With r2SCAN, we obtain for KMo₂S₄ [P2, no. 3] an electron density-of-states effective mass of 1.8 m_e, an electron effective density of states (Nc) at 300 K of 6e+19 cm⁻³, an energy difference between the first and second conduction bands of 0.00 eV, an effective mass of a hole (m*_h) of 2.0 m_e, a m_h* (DOS) of 4.4 m_e and a hole effective density of states (Nv) at 300 K of 2.3e+20 cm⁻³.
Calculations on AlBi₂GaO₆ [P2₁/c, no. 14] with r2SCAN yield an electron density-of-states effective mass of 0.65 m_e, an electron effective density of states (Nc) at 300 K of 1.3e+19 cm⁻³, an energy difference between the first and second conduction bands of 1.39 eV, an effective mass of a hole (m*_h) of 1.5 m_e, a m_h* (DOS) of 3.7 m_e and a hole effective density of states (Nv) at 300 K of 1.8e+20 cm⁻³.
Calculations on Br₂Cl₆K₃Nb [C2/m, no. 12] with r²SCAN+rVV10 yield an electron density-of-states effective mass of 4.9 m_e, an electron effective density of states (Nc) at 300 K of 2.7e+20 cm⁻³, an energy difference between the first and second conduction bands of 0.02 eV, an effective mass of a hole (m*_h) of 5.7 m_e, a m_h* (DOS) of 5.2 m_e and a hole effective density of states (Nv) at 300 K of 3e+20 cm⁻³.
With r2SCAN, we obtain for Au₅LaS₄ [P-1, no. 2] an electron density-of-states effective mass of 0.75 m_e, an electron effective density of states (Nc) at 300 K of 1.6e+19 cm⁻³, an energy difference between the first and second conduction bands of 0.39 eV, an effective mass of a hole (m*_h) of 0.91 m_e, a m_h* (DOS) of 2.0 m_e and a hole effective density of states (Nv) at 300 K of 7.2e+19 cm⁻³.
Calculations on CuNpBr6 [C2] with r²SCAN+rVV10 yield an electron density-of-states effective mass of 6.1 m_e, an electron effective density of states (Nc) at 300 K of 3.7e+20 cm⁻³, an energy offset of the next same-spin conduction band of 1.15 eV, an effective mass of a hole (m*_h) of 17 m_e, a m_h* (DOS) of 9.0 m_e and a hole effective density of states (Nv) at 300 K of 6.7e+20 cm⁻³.
With r²SCAN+rVV10, we obtain for Ag₂Se₃Si [Cc, no. 9] an electron density-of-states effective mass of 0.23 m_e, an electron effective density of states (Nc) at 300 K of 2.7e+18 cm⁻³, an energy difference between the first and second conduction bands of 1.18 eV, an effective mass of a hole (m*_h) of 1.9 m_e, a m_h* (DOS) of 3.6 m_e and a hole effective density of states (Nv) at 300 K of 1.7e+20 cm⁻³.
Calculations on FeV(P2O7)2 [P1] with r²SCAN+U yield an electron density-of-states effective mass of 8.7 m_e, an electron effective density of states (Nc) at 300 K of 6.5e+20 cm⁻³, an energy offset of the next same-spin conduction band of 0.09 eV, an effective mass of a hole (m*_h) of 4.7 m_e, a m_h* (DOS) of 6.5 m_e and a hole effective density of states (Nv) at 300 K of 4.1e+20 cm⁻³.
Calculations on C₅H₇Cl₂N₅O [Pnma, no. 62] with r²SCAN+rVV10 yield an electron density-of-states effective mass of 7.1 m_e, an electron effective density of states (Nc) at 300 K of 4.7e+20 cm⁻³, an energy difference between the first and second conduction bands of 0.00 eV, an effective mass of a hole (m*_h) of 4.2 m_e, a m_h* (DOS) of 9.2 m_e and a hole effective density of states (Nv) at 300 K of 7e+20 cm⁻³.